Calculated properties

bare TiN(100) slab, reaction NMe3 → C3H8N* + H* (by C-H scission, with the H going to the surface's N; NMe3 = trimethylamine), 1.16 nm² supercell, gas pressure 10 Pa by transition-state theory on optB88-vdW//r2SCAN+rVV10 (remark: r2SCAN+rVV10 missed its lab check on sticking probabilities; the product can fall back, so it assumes a further step that takes 1 s; with estimated vibrations) => log₁₀ of the net reaction rate per surface site (s⁻¹) at 150 °C, side reactions ignored -17.5, log₁₀ of the net reaction rate per surface site (s⁻¹) at 250 °C, side reactions ignored -16.6, log₁₀ of the net reaction rate per surface site (s⁻¹) at 350 °C, side reactions ignored -16.0, log₁₀ of the net reaction rate per surface site (s⁻¹) at 450 °C, side reactions ignored -15.6
Mn_Sc substitution at the Σ5 (210)[001] STGB in Cu3Au-type Al3Sc, areal solute density 0.89 atoms/nm² by LDA => μ(Mn solute) 2.58 μB
wz-AlN with B on 16.7% of all cation sites, added plane by plane to adjacent (0001) layers, Al40B8N48 supercell, cell shape and volume relaxed to zero stress by PBEsol => stiffened longitudinal acoustic velocity along c 11.20 km/s
α-quartz GeO2 (space group P3121), In on Ge's site by r2SCAN with HSE06 band edges + a polaron self-interaction correction (remark: this method missed its lab check on levels) => zero-phonon transition energy for electron capture by the q = 0 defect 3.14 eV, Franck-Condon shift dFC for capture of an electron by a center of charge 0 1.29 eV, average phonon energy for electron capture in charge state 0 53 meV, Huang–Rhys factor S (lower bound, electron capture, q = 0) 24.6, classical ΔEb for nonradiative electron capture at charge 0 0.66 eV, full width at half maximum of the emission band at room temperature for electron capture at charge 0 0.70 eV
aqueous cleavage of the Ge-H bond of GeH(GeH3)2-H (a cluster model of germanium) by acid hydrolysis with H3O⁺, 3 extra explicit H2O, [etchant] = 1 M, direct route, no adduct by ωB97M-V/SMD//B3LYP-D4 (remark: this method missed its lab check) => electronic energy ΔE of the prereaction complex referenced to the free reactants -27.8 kJ mol⁻¹, electronic energy of the transition state relative to the separated reactants (Ge-O forms, Ge-H breaks and 2 H transfers) 87.2 kJ/mol, relative electronic energy of the product complex (separated reactants set to zero) -13.9 kJ mol⁻¹
Dy-substituted wurtzite GaN (8.33% cation-site substitution), cell relaxed to zero stress, single Ga44Dy4N48 SQS, all units switched together via the layered hexagonal phase by r2SCAN (remark: not checked against measurements) => barrier height for polarization switching 425.8 meV per formula unit, energy of the polarization-reversed state with respect to the starting state, for a fixed dopant arrangement 0.4 meV per formula unit, spontaneous polarisation along c, taken as half the switched charge 126.9 μC/cm²
β-Si3N4 (space group P63/m), Ca migration by the interstitial mechanism, path: the lowest for long-range travel along one line, charge +2 by HSE06 (remark: not checked against measurements) => lowest eigenvalue of the saddle-point elastic dipole tensor relative to the orientation-averaged ground state (positive for lattice expansion) -0.1 eV, middle eigenvalue of ΔP = P_saddle − ⟨P_ground state⟩, with ⟨ ⟩ the average over orientations (positive for lattice expansion) 1.2 eV, max. principal value of the migration dipole tensor, transition state minus orientational average of the ground state (> 0 for expansion) 1.2 eV
Hf0.5Zr0.5O2 in the tetragonal P42/nmc structure with Y replacing 6.25% of the cations, charge-balanced by vacancies on 1.56% of the O sites, epitaxial constraint: polar phase (111), biaxial strain -1%, orientation of lowest energy for this phase, 1 SQS, Hf15Zr15Y2O63 by HSE06 on r2SCAN+rVV10 geometries (remark: not checked against measurements) => theoretical energy band gap (counting any defect levels) 5.83 eV
NiAl (nickel monoaluminide) (space group No. 221), suspended (110)-oriented film, 3.04 nm in thickness,, 15 layers of atoms, upper face decorated with ordered oxygen adatoms (8.6 nm⁻²), J ∥ [001], T = 300 K by RPBE on rescaled r2SCAN geometries (remark: not checked against measurements) => width-normalised Sharvin conductance GSh/W 31.6 G₀/nm, ballistic conductance per unit area 0.793 ×10¹⁵ S/m², area-normalized ballistic conductance relative to bulk 0.821, σ/σ_bulk in the constant relaxation time approximation with τ = τ_bulk 0.652, ballistic conductance relative to the clean film along the same crystal direction 0.856
hydroxylated α-Al2O3(0001), with 15.3 bridging OH per nm², Ti atom (bonded to 4 O, and to O of the surface) of intact adsorbed Ti(OiPr)4, coverage 0.73 per nm² by PBEsol ΔSCF on r2SCAN+rVV10 geometries (remark: its lab check passed, but had no case like this; its calibration, in a metal, may not carry over; less sure, as electrons probably drifted into a level that the hole pulls down; less sure for a transition metal in a compound) => Ti 2p3/2 core-level binding energy (CLBE, from the surface's pre-adsorption vacuum level, aligned to one measured peak) 461.65 eV
grain boundary diffusion of H along the Σ5 (210)[001] symmetric tilt grain boundary in fcc Rh by RPBE (remark: the same calculation in r2SCAN missed its lab check) => segregation energy referenced to the solute's lowest-energy site in bulk Rh (negative values favor segregation) -0.39 eV
amorphous indium gallium zinc oxide with an atomic ratio of In:Ga:Zn = 1:1:2, Zn atom (bonded to 4 O; 3.86 Å from the defect) at an O vacancy holding two H (charge +2; as one H on metal and a hydroxyl; the missing O was bonded to 1 In and 3 Zn; nearest metals Zn at 2.0 Å, Zn at 2.0 Å, In at 2.1 Å, Zn at 2.4 Å and Zn at 3.6 Å) by LAK on r2SCAN geometries (remark: such values missed their lab check; a learned potential made the glass) => ⁶⁷Zn NMR quadrupolar coupling parameter C_Q -21.9 MHz
amorphous indium gallium zinc oxide with an atomic ratio of In:Ga:Zn = 2:1:2, O vacancy (charge +1; the missing O was bonded to 3 In and 1 Zn; nearest metals In at 2.0 Å, Zn at 2.1 Å, In at 2.2 Å, In at 2.6 Å and Zn at 3.6 Å) by LAK on r2SCAN geometries (remark: not checked against measurements; a learned potential made the glass; this form is never the stable one in HSE06) => In, Ga and H hyperfine-induced ESR width (SD of the full spectrum about its centre) 368.2 mT, rms EPR linewidth ΔB_rms (whole pattern, In, Ga and H hyperfine structure, top-contributing nucleus left out) 11.5 mT, normalized participation ratio of the spin density (~160-atom cell) 0.045
amorphous InGaZnO4 of low density (4.75 g/cm³), O atom (bonded to 2 In and 1 Zn; 3.53 Å from the defect) at interstitial H (charge -1; as a hydroxyl; nearest metals Ga at 2.5 Å, Zn at 2.5 Å, Ga at 2.9 Å, Zn at 2.9 Å and Zn at 3.2 Å) by r2SCAN (remark: not checked against measurements; a learned potential made the glass; metals trap two of the electrons, and in HSE06 such forms are almost never as stable as charge +1; includes a lasting rearrangement of the glass; without the cell's charged background, about 0.2 eV higher per unit of positive charge; with the core hole its sign may differ) => ΔEB(O 1s, initial state) with respect to the pristine-film O average -0.39 eV, initial-state chemical shift of the O 1s XPS binding energy from the same atom's defect-free value -0.02 eV
Co (cobalt) (space group No. 194), cleavage fracture on a (0001) plane decorated with Sb_Co substitutional defects, 1 Sb per 4 primitive in-plane unit cells (planar density 4.78 × 10¹⁴ cm⁻²), electrically neutral cell, fracture plane between layers initially 1.98 Å apart by PBEsol (remark: this method missed its lab check) => segregation energy per Sb atom from the bulk to the relaxed fracture surface (negative for an embrittler) -2.20 eV, relative change in relaxed work of separation with respect to the pure crystal -33.3 %
CH3C(CH2)CH2(a) → CH3C(CH)CH2(a) + H(a) on the W(110) facet by harmonic transition-state theory on r2SCAN+rVV10//rev-vdW-DF2 (remark: the same calculation in rev-vdW-DF2 missed its lab check on barriers) => log10 kf(200 °C) in s⁻¹ 9.8, log10 kf(300 °C) in s⁻¹ 10.5, log10 kf(400 °C) in s⁻¹ 11.0, log10 of the site-normalized backward rate constant in s⁻¹ at unit coverages, 300 °C 4.8
reaction Mo((CH3)3CN)2(N(CH3)2)2(g) + Zn(C2H5)2(g) → Mo(s) + Zn(g) + 2 CH3C(CH2)CH3(g) + 2 C2H4(g) + 4 HCN(g) + 6 H2(g) by rev-vdW-DF2 (remark: this method missed its lab check, putting depositions too far uphill) => ΔE_elec of reaction 10.98 eV, ΔrG at 200 °C, pi = 1 bar for every gas 0.59 eV, ΔrG at 300 °C, pi = 1 bar for every gas -1.21 eV, ΔrG at 400 °C, pi = 1 bar for every gas -3.02 eV
HfCl4 adsorbed on bare bixbyite In2O3(111), coverage 0.56 per nm², intact by rev-vdW-DF2//r2SCAN+rVV10 (remark: not checked against measurements; partly dissociated, with a bond stretched by over 18%; at best metastable, as a reacted form is lower in r2SCAN+rVV10) => adsorption energy, defined as E(adsorbate/surface) − E(surface) − E(free adsorbate) -2.38 eV
sub-stoichiometric tetragonal ZrO2 (P42/nmc) with 1.56% uncompensated vacancies on O sites, pseudomorphic to the polar phase's (001) plane biaxially strained by -2%, adopting its own minimum-energy orientation, Zr32O63 cell by r2SCAN (remark: not checked against measurements) => average high-frequency dielectric constant ε∞ 5.30
free-standing (0001) film of 4 cation layers cut from hexagonal (P-3m1) La2O3, hkl for a 3.9 × 3.9 × 6.1 Å cell, 2×2 in-plane cell, +3 H2O per face per 53 Å² by r2SCAN+rVV10 (remark: not checked against measurements; the film left that phase as it relaxed, and what it became depends on the search; the phase may yet survive in DFT) => surface excess energy per unit area relative to the parent crystal and gaseous H2O at 0 K, averaged over both sides -0.439 J/m^2, energy relative to the bulk hexagonal (P-3m1) phase and free H2O at 0 K -182.8 meV per cation
Pd2Si (palladium silicide) (space group No. 189), V_Pd–F complex, most stable of the nonequivalent Pd vacancy sites, F neighboring 1 Si by r2SCAN (remark: rough, from a coarse k-mesh) => defect relaxation volume 6.4 Å3
NiSi2 (nickel disilicide) (space group No. 225), randomly distributed Si vacancies, 9% of Si sites, equivalent to 5.8 per 100 total lattice sites by PBEsol => minimum interatomic distance r_min for Ni-Ni pairs 3.50 Å, minimum interatomic distance r_min for Ni-Si pairs 2.23 Å, minimum interatomic distance r_min for Si-Si pairs 2.58 Å
Zn at the Rh(111)/β-Si3N4(0001) coincidence interface, lowest-energy site, one solute atom per 1.56 nm², 25:3 surface unit cell match, twist angle 30°, Si3N4 strain 2% and 2% by r2SCAN (remark: an idealized interface, with no sites tried inside the Si3N4) => shortest Zn-Rh distance from the solute 2.60 Å, shortest Zn-N distance from the solute 3.04 Å, shortest Zn-Si distance from the solute 3.04 Å, net Bader charge of the Zn solute 0.53 e, volume of the Voronoi polyhedron around the Zn solute 15.3 Å3
unsupported 6-cation-layer Hf0.5Zr0.5O2 (110) slab cleaved from the tetragonal P42/nmc phase, indexed on a 3.6 × 3.6 × 5.2 Å cell, Hf and Zr in alternate planes, at +3% biaxial strain, bare, held to its symmetry by LDA on r2SCAN+rVV10 geometries (remark: not checked against measurements) => ΔE_bulk of the parent crystal at the same strain vs. the strain-free m-phase (P21/c) 212.5 meV per cation
hydroxylated α-cristobalite SiO2(101) (single silanols, 4.9 OH/nm²), C atom (in a molecule with no bond to the surface; bonded to 2 H, C and P) of intact adsorbed BuPO3H2, adsorbed at an areal density of 0.61/nm² by r2SCAN ΔSCF on r2SCAN+rVV10 geometries (remark: not checked against measurements) => core-level C 1s binding-energy shift (relative to C bonded to 2 H, C and P in gaseous BuPO3H2) -0.10 eV, initial-state part of the C 1s shift (relative to C bonded to 2 H, C and P in gaseous BuPO3H2) 0.44 eV, final-state (screening) part of the C 1s shift (relative to C bonded to 2 H, C and P in gaseous BuPO3H2) -0.54 eV
one Mo atom on free-standing monolayer 1H-WS2 with a vacancy of one W and three of its S neighbours (cut from the upper face) by RPBE on r2SCAN+rVV10 geometries (remark: the same calculation in r2SCAN+rVV10 missed its lab check) => depth of the deepest binding site below the free-atom energy (positive if bound) 7.10 eV, energy at the global minimum site vs. adatom on the pristine sheet -6.78 eV
cleavage of CCHCHC* into CHCHC* and a carbon adatom on the Si/Ti-terminated (131) facet of C54-phase TiSi2 (axis convention a < b < c) by harmonic transition-state theory on optB88-vdW//rev-vdW-DF2 (remark: the same calculation in rev-vdW-DF2 missed its lab check on barriers; the saddle has no imaginary mode on a rigid slab; the barrier may be too low, as DFT didn't follow the whole path) => log10 kf(200 °C) in s⁻¹ -2.5, log10 kf(300 °C) in s⁻¹ 0.2, log10 kf(400 °C) in s⁻¹ 2.2
(2×1) phase of Cl-covered Si(001), reaction SiH2(g) + Cl* → SiH2Cl* (insertion in a surface bond) at a surface Ge atom next to Si, 2.36 nm² surface cell by transition-state theory on ωB97M-V//r2SCAN+rVV10 (remark: not checked against measurements; a higher saddle may lie on the way; a lower path may exist) => log k (base 10, s⁻¹) referenced to the adsorbed state, T = 400 °C 4.8, log k (base 10, s⁻¹) referenced to the adsorbed state, T = 600 °C 6.7, log k (base 10, s⁻¹) referenced to the adsorbed state, T = 800 °C 7.8, log k (base 10, s⁻¹) referenced to the adsorbed state, T = 1000 °C 8.6
amorphous Ga-Zn mixed oxide with a molar Ga-to-Zn ratio of 5:1, O atom (bonded to 2 Ga and 1 Zn; to 3 Ga and 1 Zn without the defect; 2.42 Å from the defect) at interstitial H (charge +1; as a hydroxyl; nearest metals Ga at 2.5 Å, Ga at 2.5 Å, Zn at 2.5 Å, Zn at 2.5 Å and Ga at 2.6 Å) by LAK on r2SCAN geometries (remark: such values missed their lab check; a learned potential made the glass; includes a lasting rearrangement of the glass) => C_Q(¹⁷O) 4.48 MHz
gaseous GaEt3(NH3) by PBE0-D3(BJ) => electric dipole moment 3.68 D, HOMO level -6.26 eV, theoretical HOMO-LUMO energy gap 5.49 eV, E_ZPVE 608.5 kJ mol⁻¹, S° at T = 298 K 500 J/(mol K), harmonic wavenumber of the strongest infrared band 3013 cm^-1
H2O adsorbed on the clean Cu(110) surface, adsorbed as the whole molecule, 0.93 per square nanometre by r2SCAN+rVV10 (remark: this method missed its lab check) => adsorption energy, defined as E(adsorbate/surface) − E(surface) − E(free adsorbate) -0.62 eV
Bi in place of Hf at the 180° domain wall on (010) in polar orthorhombic (Pca21) Hf0.5Zr0.5O2, with the tetragonal pattern reversed and the polar layers in register, which is locally Pbca, cations ordered in planes that alternate along c, charge -1, defect at (0, 0, 0) of the non-polar parent's cell, one defect per 53 Å² of wall, wall moving with oxygen crossing the cation plane by PBEsol on r2SCAN+rVV10 geometries (remark: not checked against measurements; uncorrected for its images' field, which can attract the wall) => activation energy for the domain wall to step through the defect (easier direction) 0.774 eV, activation energy for the domain wall to step through the defect (harder direction) 0.840 eV, overall energy barrier for the domain wall to pass the defect, easier direction 0.804 eV, Ea for domain-wall motion past the defect (overall, hard direction) 0.871 eV